First-principles data

1. SiF2CH3* dissociation to SiFCH3* + F* on Ni-terminated δ-Ni2Si(100) (cell axes ordered b < a < c): r2SCAN+rVV10//rev-vdW-DF2 (remark: not checked against measurements) reaction energy at infinite separation of the adsorbed species 0.57 eV
2. conversion of adsorbed MoI2 and adsorbed hydrogen into adsorbed MoI and adsorbed HI on Mo(110): rev-vdW-DF2 (remark: this method puts whole depositions too far uphill; a bond is so stretched that an adsorbate may be little more than its pieces) reaction energy at infinite separation of the adsorbed species 2.37 eV
3. formation of SiCl2CH3* and an adsorbed chlorine atom from SiCl3CH3* on silicon-terminated C49-type TiSi2(021) (Miller indices for a < c < b): rev-vdW-DF2 (remark: not checked against measurements) reaction energy at infinite separation of the adsorbed species -1.07 eV
4. reaction Ru(C6H6)(chd)* → Ru(cyclo[CCHCHCHCHCH])(chd)* + H* on Al-terminated RuAl(100), chd: 1,3-cyclohexadiene: RPBE//rev-vdW-DF2 (remark: this method puts whole depositions too far uphill) reaction energy at infinite separation of the adsorbed species -1.28 eV
5. clean Cu(111) surface, reaction [C4H9S]* + Ru(tmm)(CO)3 → [C4H9S]Ru(tmm)(CO)2* + CO (Ru(tmm)(CO)3 = tricarbonyl(trimethylenemethane)ruthenium) at a full inhibitor layer of diethyl sulfide (bound by Et2S → C4H9S* + ½ H2; 2.7 per nm²), surface cell area 1.48 nm²: r2SCAN+rVV10 (remark: not checked against measurements; the separated products may be too high) reaction energy from the separated reactants to the separated products 0.75 eV
6. elementary step SiCl3I* + * → SiCl3* + I* on TaSi2(10-12) with Si termination: optB88-vdW//rev-vdW-DF2 (remark: not checked against measurements; the surface itself rearranges) reaction energy at infinite separation of the adsorbed species -1.37 eV
7. Ta(NH3)Cl(ads) → Ta(NH2)Cl(ads) + H(ads) on ε-TaN(10-11) (N termination): r2SCAN+rVV10//rev-vdW-DF2 (remark: this method puts whole depositions too far uphill) reaction energy at infinite separation of the adsorbed species -1.64 eV
8. reaction CoCp(CO)* → Co(Cp)* + CO* on Al/Co-terminated CoAl(110): RPBE//rev-vdW-DF2 (remark: this method puts whole depositions too far uphill; may include the slab's own magnetism) reaction energy at infinite separation of the adsorbed species -0.76 eV
9. reaction RuCp2* + O* → Ru(cyclo[CCHCHCHCH])(Cp)* + OH* on Ru(10-11): RPBE//rev-vdW-DF2 (remark: this method puts whole depositions too far uphill) reaction energy at infinite separation of the adsorbed species -1.64 eV
10. the reaction SiN(C(CH3)(NCH3))(CH3)* → Me-amd* + Si* on Rh(111), Me-amd: N,N'-dimethylacetamidinate: optB88-vdW//rev-vdW-DF2 (remark: not checked against measurements) reaction energy at infinite separation of the adsorbed species -0.07 eV
11. hydroxylated monoclinic ZrO2(-111), with 2.3 terminal OH, 2.3 bridging OH and 2.3 H2O per nm², reaction O-H* + Hf(NEtMe)4 → O-Hf(NEtMe)3* + HNEtMe (first ligand exchange), 1.33 nm² supercell: HSE06-D3(BJ)//r2SCAN+rVV10 (remark: not checked against measurements) reaction energy from separated reactants to separated products -1.97 eV, E_rxn at the most stable site found (separated products vs. separated reactants) -2.81 eV, reaction energy from separated reactants to adsorbed products, before desorption -2.42 eV, desorption energy of the volatile product 0.45 eV
12. cleavage of the bond between Ti and the CH3C(CH2)CH3 ligand in Ti(CH3C(CH2)CH3)Br3* giving TiBr3* and CH3C(CH2)CH3* on Al-terminated γ-TiAl(110): rev-vdW-DF2 (remark: this method puts whole depositions too far uphill) reaction energy at infinite separation of the adsorbed species -0.09 eV
13. SiN_ads → N_ads + Si_ads on IrAl(110), Al/Ir-terminated: rev-vdW-DF2 (remark: not checked against measurements) reaction energy at infinite separation of the adsorbed species 0.22 eV
14. the reaction SiH* → H* + Si* on Si-terminated Mo3Si(110): r2SCAN+rVV10//rev-vdW-DF2 (remark: not checked against measurements) reaction energy at infinite separation of the adsorbed species 0.04 eV
15. the reaction cyclo[C(CH2CH3)(SiCl3)CHCHCHCH]* → (EtCp)* + SiCl3* on Si-terminated NiSi2(111): RPBE//rev-vdW-DF2 (remark: not checked against measurements) reaction energy at infinite separation of the adsorbed species -0.88 eV
16. clean silicon (001) surface with a 2×1 reconstruction, reaction Si3H8(g) → SiH(SiH3)2* + H* (dissociative adsorption; SiH(SiH3)2 goes to the Ge atom and H to the Si atom) at neighbouring atoms of two dimers in one row (bare Si and bare Ge), 2.36 nm² supercell: HSE06-D3(BJ)//r2SCAN+rVV10 (remark: not checked against measurements; a state with two lone dangling bonds may have a lower, spin-polarized form) ΔE_rxn from the separated reactants to the product -2.34 eV
17. H elimination from adsorbed cyclo[CCCHCHCHCH] to adsorbed cyclo[CCCCHCHCH] plus adsorbed H on the Al-terminated Al3Ti(110) surface: RPBE//rev-vdW-DF2 (remark: not checked against measurements) reaction energy at infinite separation of the adsorbed species 0.68 eV
18. AlN(0001) with 0.75 ML NH2 + 0.25 ML NH3 on the surface Al atoms, reaction N-H* + SiMe3(NMe2) → N-SiMe3* + HNMe2 (SiMe3(NMe2) = (dimethylamino)trimethylsilane), surface cell area 1.00 nm²: rev-vdW-DF2//r2SCAN+rVV10 (remark: not checked against measurements; the polar slab has an unscreened field) adsorbed-product state energy with respect to the isolated reactants 0.28 eV, reaction energy from the separated reactants to the separated products 0.71 eV, ΔE_des (gaseous product) 0.42 eV
19. amorphous Al2O3 with 7.2 OH/nm², reaction O-H* + Ru(tmm)(CO)3 → O-Ru(CO)3(tmm·H)* (Ru(tmm)(CO)3 = tricarbonyl(trimethylenemethane)ruthenium) at a full inhibitor layer of bis(dimethylamino)dimethylsilane (bound by SiMe2(NMe2)2 + H* → SiC4H12N* + C2H7N; 1.8 per nm²), less one molecule per cell,, surface cell area 1.11 nm²: optB88-vdW//r2SCAN+rVV10 (remark: not checked against measurements; one patch of a glass that a learned potential made; the slab has a lower form) adsorbed-product state energy with respect to the isolated reactants -0.28 eV
20. cyclo[C(CH2CH3)(O)CHCHCHCH]* → cyclo[C(CH2CH3)(O)CHCCHCH]* + H* on Ir(211): optB88-vdW//rev-vdW-DF2 (remark: not checked against measurements) reaction energy at infinite separation of the adsorbed species 0.48 eV
21. bare TiN(100), reaction MoO2Cl2 → MoO2Cl2* (between the inhibitors) at a full inhibitor layer of aniline (bound by aniline → C6H6N* + ½ H2; 4.5 per nm²), 1.78 nm² cell: rev-vdW-DF2//r2SCAN+rVV10 (remark: not checked against measurements) adsorbed-product state energy with respect to the isolated reactants -2.20 eV
22. borosilicate glass with four B to 15 Si (modelled as Si30B8O72), reaction B-O + HF → B-F + H-O of one molecule with one B-O bond, at one 1.37 Å bond picked for a low transition state, with the attacked B bonded to 3 O, and the leaving O to 1 B and 1 Si at an angle of 124° to the bond: rev-vdW-DF2 on r2SCAN+rVV10 geometries (remark: the same calculation in r2SCAN+rVV10 missed its lab check on reaction energies; the glass is a bond-switching model) reaction energy ΔE referenced to the isolated molecule and the bare glass, negative if favorable -0.61 eV
23. amorphous Si3N4 with 4.3 NH2 and 4.3 NH per nm², reaction [C2H3O2]* + RuCpEt(CO)2 → [C2H3O2]Ru(C5H5)Et(CO)* + CO (RuCpEt(CO)2 = dicarbonyl(cyclopentadienyl)(ethyl)ruthenium) at a full inhibitor layer of acetic acid (bound by AcOH + NH2* → C2H3O2* + NH3; 4.3 per nm²), less one molecule per cell,, 1.16 nm² cell: rev-vdW-DF2//r2SCAN+rVV10 (remark: not checked against measurements; its edge-sharing tetrahedra may be unusually reactive; one patch of a glass that a learned potential made; the slab has a lower form) adsorbed-product state energy with respect to the isolated reactants 1.17 eV, reaction energy from the separated reactants to the separated products 1.40 eV
24. reaction Co(CH3NC(CH3)NCH2)* → Co* + CH3NC(CH3)NCH2* on Co/Si-terminated CoSi(100) precovered with 6.8 SiCl per nm², supercell area of 1.17 nm²: RPBE//rev-vdW-DF2 (remark: this method puts whole depositions too far uphill; the layer rearranges into a higher form than its reference, and a lower one may exist; an adsorbed state may be short-lived; the layer has a lower arrangement that the search missed) reaction energy at infinite separation of the adsorbed species -0.08 eV
25. phosphosilicate glass (PSG) with P:Si = 1:8 (Si32P4O74 model), reaction P-O + H2O → P-OH + H-O of one molecule with one P-O bond, for one representative 1.59 Å P–O bond, attacked P coordinated by 4 O, leaving O by 2 P, P–O–P angle 133°: rev-vdW-DF2 on r2SCAN+rVV10 geometries (remark: the same calculation in r2SCAN+rVV10 missed its lab check on reaction energies; the glass is a bond-switching model) reaction energy ΔE referenced to the isolated molecule and the bare glass, negative if favorable -0.03 eV
26. Cu2O(100) with bridging OH at an areal density of 5.6/nm², standing in for copper's native oxide, reaction O-H* + Mo(NtBu)2(NMe2)2 → O-Mo(NtBu)2(NMe2)* + HNMe2 (Mo(NtBu)2(NMe2)2 = bis(tert-butylimido)bis(dimethylamido)molybdenum), surface cell area 1.43 nm²: r2SCAN+rVV10 (remark: not checked against measurements) adsorbed-product state energy with respect to the isolated reactants -2.07 eV, reaction energy from the separated reactants to the separated products -1.51 eV, ΔE_des (gaseous product) 0.56 eV
27. (2×1) Si(100) with H on every dimer atom, one each, etch step (*Si)2(*SiH)SiF + F(g) → (*Si)2SiF2 + *SiH• (F• breaking the Si-Si dimer bond), 1.18 nm² supercell: ωB97M-V//r2SCAN+rVV10 (remark: not checked against measurements) ΔE from the separated reactants to the product -3.93 eV
28. LaAlO3 in non-crystalline form, reaction La-O + HF → La-F + H-O of one molecule with one La-O bond, one representative site: d(La–O) = 2.5 Å, attacked La neighbors 8 O, leaving O neighbors 1 Al + 3 La, ∠La–O–X = 92°, 98°, 104° from this bond: rev-vdW-DF2 on r2SCAN+rVV10 geometries (remark: the same calculation in r2SCAN+rVV10 missed its lab check on reaction energies; a learned potential made the glass; other bonds change too; the search is unsure in glasses with a metal; the molecule falls apart with no barrier) reaction energy ΔE referenced to the isolated molecule and the bare glass, negative if favorable -0.92 eV
29. conversion of the SiCl2OC(CH3)(CHC(CH3)(O)) adsorbate to acetylacetonate and SiCl2 adspecies at the Si-terminated (111) face of CoSi2, acac: acetylacetonate: optB88-vdW//rev-vdW-DF2 (remark: not checked against measurements) reaction energy at infinite separation of the adsorbed species 0.42 eV
30. elementary step COH* + * → CO* + H* on Al3Ta(110) with Al termination: optB88-vdW//rev-vdW-DF2 (remark: not checked against measurements) reaction energy at infinite separation of the adsorbed species -0.56 eV
31. amorphous WO3 with 4.1 OH/nm² (model of the native oxide on W), reaction O-[C3H9Si]* + MoCl5 → O-MoCl4* + [C3H9Si]Cl at a full inhibitor layer of (dimethylamino)trimethylsilane (bound by SiMe3(NMe2) + H* → SiC3H9* + C2H7N; 2.7 per nm²), surface cell area 1.46 nm²: optB88-vdW//r2SCAN+rVV10 (remark: not checked against measurements; a surface atom is drawn up, over an unknown barrier; one patch of a glass that a learned potential made) adsorbed-product state energy with respect to the isolated reactants 0.78 eV, reaction energy from the separated reactants to the separated products 1.03 eV
32. dissociation of adsorbed C2H2 into 2 adsorbed CH on Si-terminated PtSi(011) (lattice parameters b < a < c): optB88-vdW//rev-vdW-DF2 (remark: not checked against measurements; the surface itself rearranges) reaction energy at infinite separation of the adsorbed species 1.83 eV